Task: estimate the revPBE+D3(BJ) result for silver bromide (Fm-3m, no. 225) (keeping the AgCl lattice).
Answer: electron band mass 0.20 mₑ
Experiment gives unstrained AgBr (Fm-3m) an electron mass of 0.29 m_e.

Q: What does PBE+D4 give for ZnCdSeTe (Pmm2, no. 25) (+1% strain applied along the [010] axis)?
A: The electron band mass is 0.06 mₑ.

Task: estimate the PBE result for zirconium titanate (I-4m2, no. 119) (+2% biaxial (001) strain at constant perpendicular cell length).
Answer: electron band mass 0.80 mₑ

Task: estimate the r2SCAN result for a nanosheet of gallium telluride (remark: doubtful: the result may have an error that comes from the set-up or the analysis).
Answer: electron band mass 0.28 mₑ

Q: What does LDA give for In3GaSe3S (P3m1)?
A: The electron band mass is 0.08 mₑ.

Q: What does r2SCAN give for Ge<sub>5</sub>Si<sub>9</sub> (C2, no. 5) (under biaxial strain of +1.6% in the (001) plane)?
A: The electron band mass is 0.27 mₑ.

Task: estimate the PBEsol result for Li<sub>2</sub>TaNbO<sub>6</sub> (lithium tantalum niobium oxide) (R3, no. 146) (pressure: 6 GPa) (remark: doubtful: the result may have an error that comes from the set-up or the analysis).
Answer: electron band mass 1.35 mₑ

Q: What does PBE give for CaMnO<sub>2</sub> (calcium manganese oxide) (C2/m, no. 12) (-2.4% biaxial (001) strain at constant perpendicular cell length) (remark: doubtful)?
A: The electron band mass is 1.06 mₑ.

Task: estimate the PBE+D3(BJ) result for Cd7ZnTe8 (P3m1).
Answer: electron band mass 0.07 mₑ

Q: What does PBE give for CdHgZn<sub>2</sub>Te<sub>4</sub> (cadmium mercury zinc telluride) (Cm, no. 8) (+3% strain applied along the [010] axis) (remark: doubtful: the gap is so narrow that the bands may be inverted)?
A: The electron band mass is 0.03 mₑ.

Q: What does PBEsol give for TaNbO<sub>5</sub> (tantalum niobium oxide) (P2/m, no. 10) (under biaxial strain of -1% in the (010) plane) (remark: doubtful)?
A: The electron band mass is 0.62 mₑ.

Task: estimate the PBE result for CdMgSSe (P3m1, no. 156).
Answer: electron band mass 0.17 mₑ

Task: estimate the r2SCAN result for GeSiO<sub>4</sub> (P2<sub>1</sub>/c, no. 14) (remark: doubtful: the differences between the cells may be largely numerical noise or rounding).
Answer: electron band mass 0.38 mₑ

Task: estimate the revPBE result for BaSrTi2O6 (P4/mmm) (-2.4% biaxial strain in the (100) plane).
Answer: electron band mass 0.59 mₑ

Task: estimate the GFN1-xTB (tight binding) result for GaB<sub>4</sub>P<sub>5</sub> (Cm, no. 8) (remark: doubtful).
Answer: electron band mass 0.50 mₑ

Q: What does PBE give for defect chalcopyrite mercury thiogallate (I-4, no. 82) (uniaxial ε_[001] = +2%, ε<sub>⊥</sub> = 0)?
A: The electron band mass is 0.19 mₑ.

Task: estimate the r2SCAN result for Cd<sub>7</sub>S<sub>5</sub>Se<sub>2</sub> (R3m, no. 160).
Answer: electron band mass 0.13 mₑ

Q: What does mBJ give for Ca<sub>2</sub>TiZrO<sub>6</sub> (calcium titanium zirconium oxide) (P4/mmm, no. 123)?
A: The electron band mass is 0.77 mₑ.

Task: estimate the rev-vdW-DF2 result for MoSeTe (P-6m2).
Answer: electron band mass 0.70 mₑ

Task: estimate the PBE+D3 result for CsAgPb2Br6 (P4/mmm).
Answer: electron band mass 0.53 mₑ

Task: estimate the TPSS result for lanthanum oxyselenide (P-3m1, no. 164) (-1% strain applied along the [0001] axis).
Answer: electron band mass 0.87 mₑ

Task: estimate the PBE+U result for La<sub>4</sub>CuAlO<sub>8</sub> (lanthanum copper aluminum oxide) (C2/m, no. 12) (under biaxial strain of +2.4% in the (010) plane) (remark: doubtful).
Answer: electron band mass 1.81 mₑ

Q: What does PBEsol give for PbZnS<sub>2</sub> (lead zinc sulfide) (Cm, no. 8) (under biaxial strain of -1.5% in the (010) plane)?
A: The electron band mass is 0.44 mₑ.

Task: estimate the PBE result for Sc<sub>4</sub>InN<sub>5</sub> (scandium indium nitride) (R-3m, no. 166) (under biaxial strain of -3% in the (0001) plane) (remark: doubtful: the gap is so narrow that the bands may be inverted).
Answer: electron band mass 0.35 mₑ

Q: What does PBE+rVV10L+U give for ZrSi3O8 (C2)?
A: The electron band mass is 0.64 mₑ.

Q: What does r2SCAN give for MnSe<sub>2</sub>O<sub>6</sub> (P2<sub>1</sub>/c, no. 14) (-1.5% strain applied along the [001] axis) (remark: doubtful)?
A: The electron band mass is 1.36 mₑ.

Task: estimate the PBEsol result for orthorhombic BaSrHf2O6 (Pmm2) (under 3 GPa pressure).
Answer: electron band mass 0.45 mₑ

Q: What does optB88-vdW give for rhombohedral InGaAl2O6 (R3) (uniaxial [11-20] strain of -3%)?
A: The electron band mass is 0.31 mₑ.

Q: What does optB86b-vdW give for KScZr<sub>2</sub>O<sub>6</sub> (potassium scandium zirconium oxide) (Pmm2, no. 25)?
A: The electron band mass is 2.77 mₑ.

Q: What does PBE give for Be2ZnCdO4 (Pm) (-1.5% uniaxial strain along [100])?
A: The electron band mass is 0.31 mₑ.

Task: estimate the LDA (VWN) result for cubic perovskite CsCdBr3 (Pm-3m) (on the lattice of CsGeBr3).
Answer: electron band mass 0.12 mₑ

Q: What does optB88-vdW give for BaMg<sub>2</sub>P<sub>2</sub> (barium magnesium phosphide) (P-3m1, no. 164) (under biaxial strain of +1.5% in the (0001) plane)?
A: The electron band mass is 0.40 mₑ.